Computed values

* FeSi-type ruthenium monosilicide (P2$_1$3), Au interstitial: HSE06 (remark: a lower state may be missing; a charge may not be stable; a further charge may be stable; this method missed its lab check) highest stable charge 1 e
* monoclinic arsenic(III) selenide, Co interstitial: DD-RSH-CAM (remark: a lower state may be missing; this method missed its lab check) highest stable charge 2 e, lowest stable charge -1 e
* zinc orthostannate (P4$_1$22), Sn-site As: HSE06 (remark: a further charge may be stable; this method missed its lab check) highest stable charge 1 e, lowest stable charge 0.00 e
* ordered GeSe$_{0.25}$S$_{0.75}$ (P$\bar{1}$), Se-site As, atomically ordered alloy: HSE06 (remark: not checked against measurements) highest stable charge 0.00 e, lowest stable charge -1 e
* ordered Mg$_{0.5}$Zn$_{0.5}$Se (P$\bar{4}$m2), Mg-site As, atomically ordered alloy: r2SCAN+rVV10 with HSE06 band edges highest stable charge 2 e, lowest stable charge -1 e
* trigonal tellurium (P3$_1$21), Ag interstitial: r2SCAN+rVV10 with HSE06 band edges (remark: a lower state may be missing; this method missed its lab check) highest stable charge 1 e, lowest stable charge 0.00 e
* YAG (yttrium aluminum garnet) (Ia$\bar{3}$d), Au interstitial: r2SCAN with HSE06 band edges (remark: a lower state may be missing; a charge may not be stable; the carriers may be the host's own; a further charge may be stable) highest stable charge 5 e
* ordered Ga$_{0.125}$Al$_{0.875}$N (Cm), Ga-site Ce, atomically ordered alloy: DD-RSH-CAM (remark: not checked against measurements) highest stable charge 1 e, lowest stable charge 0.00 e
* GaAl3P4 (P-43m), Ge on P's site, an ordered alloy: r2SCAN with HSE06 band edges (remark: this method missed its lab check) highest stable charge 1 e, lowest stable charge -1 e
* ordered GeSe$_{0.75}$S$_{0.25}$ (P$\bar{1}$), Mg interstitial, atomically ordered alloy: r2SCAN+rVV10 with HSE06 band edges (remark: a further charge may be stable; a lower state may be missing) highest stable charge 2 e
* BiSbTe$_3$ (P2/m), Sb-site Ag, atomically ordered alloy: r2SCAN+rVV10 with HSE06 band edges (remark: a further charge may be stable; this method missed its lab check) highest stable charge 0.00 e, lowest stable charge -2 e
* stibnite (antimony(III) sulfide), Sb-site C, Wyckoff position 4c, coordinated by 5 S at an average distance of 2.70 Å: HSE06 (remark: not checked against measurements) highest stable charge 1 e, lowest stable charge -1 e
* ordered Mg$_{0.125}$Zn$_{0.875}$Se (F$\bar{4}$3m), Mg-site Co, atomically ordered alloy: r2SCAN with HSE06 band edges (remark: a charge may not be stable; this method missed its lab check) highest stable charge 1 e
* zinc-blende ZnS (F-43m), Cl on S's site: DD-RSH-CAM (remark: a further charge may be stable; this method missed its lab check) highest stable charge 1 e, lowest stable charge -1 e
* ordered AlSb$_{0.75}$As$_{0.25}$ (P$\bar{4}$3m), F interstitial, atomically ordered alloy: HSE06 (remark: a lower state may be missing; a further charge may be stable; this method missed its lab check) highest stable charge 1 e, lowest stable charge -1 e
* Aurivillius-phase SrBi2Ta2O9 (Cmc21), Mg on Bi's site: HSE06 (remark: a further charge may be stable; not checked against measurements) highest stable charge 1 e, lowest stable charge -1 e
* InAl7N8 (Cm), Ir on In's site, an ordered alloy: HSE06 highest stable charge 2 e, lowest stable charge -2 e
* tausonite (strontium titanium oxide), Sr-site Re: HSE06 (remark: a further charge may be stable) highest stable charge 5 e, lowest stable charge 0.00 e
* Al$_7$BN$_8$ (Cm), Cr interstitial, atomically ordered alloy: HSE06 (remark: a lower state may be missing; a further charge may be stable; this method missed its lab check) highest stable charge 3 e, lowest stable charge -3 e
* tungstic oxide (P2$_1$/c), O-site N, site 4e (2 × W, mean bond length 1.97 Å): DD-RSH-CAM (remark: the carriers may be the host's own; a charge may not be stable; this method missed its lab check) highest stable charge 7 e
* cubic lanthanum(III) oxide (Ia$\bar{3}$), W interstitial: DD-RSH-CAM (remark: a lower state may be missing; a further charge may be stable; this method missed its lab check) highest stable charge 6 e, lowest stable charge 0.00 e
* wurtzite cadmium(II) sulfide, Cd-site Pb: HSE06 (remark: a further charge may be stable) highest stable charge 2 e, lowest stable charge 0.00 e
* gamma-indium monoselenide (R3m), Mn interstitial: r2SCAN+rVV10 with HSE06 band edges (remark: a lower state may be missing) highest stable charge 2 e, lowest stable charge 0.00 e
* rock-salt lead(II) selenide (Fm$\bar{3}$m), Se-site P: HSE06 (remark: this method missed its lab check) highest stable charge 0.00 e, lowest stable charge -1 e